Computed values

tetragonal Ir2PtNiAl2 (P4mm) (lattice parameters set to Co2PtNiAl2 values) was studied in r2SCAN (remark: without LO-TO splitting), where its highest-frequency Γ mode without LO–TO splitting equals 453 cm-1. Within PET-OMat-S (machine-learned potential), Na2HgS2 (I4/mmm) is found to have an average volume per atom of 26.7 Å³/atom.